DFT results

When BaRu₂As₂ (No. 70) is calculated with DFT-r2SCAN, the crystal density is 7.60 g/cm^3, the signed distance to the hull of all other phases (positive above) is 113 meV/atom, the cohesive energy per atom is 4.77 eV per atom and the total density of states (TDOS) at EF is 0.44 per eV per atom.

We ran DFT-r2SCAN on the (010) surface of Ta₃Ir₁₂As₂ (No. 21) and found that its γ_surf is 0.25 J/m².

We ran HSE06+D3 on SbAs3Se6 (P21/m) and found that its ΔEf is -0.14 eV per atom.

When W2Au2C (R-3m) is calculated with DFT-r2SCAN, the bulk elastic modulus is 225 GPa.

We ran DFT-r2SCAN on SrSc₂O₄ (No. 227) and found that its volume is 14.2 Å3/atom.

When YPtIn2 (Cmcm) is calculated with DFT-r2SCAN, the modulus of rigidity (G) is 44 GPa and the E is 114 GPa.

We ran DFT-r2SCAN on Ag₂GeO₃ (No. 19) and found that its net spin moment is 0.00 μ_B/atom.

When the (001) surface of Mn5GeB2 (I4/mcm) (slab: large) is calculated with RPBE, the DFT-RPBE adsorption energy E_ads of H is -0.41 eV, the DFT-RPBE adsorption energy E_ads of N is -1.38 eV and the DFT-RPBE ΔΔE_ads(H − N) is 0.98 eV.